crystal  symmetry  functional  θ_D^el [K]
SrY2Se4  #10  HSE06 hybrid DFT  259.7
AgBiTe  C2/c  r2SCAN meta-GGA  139.8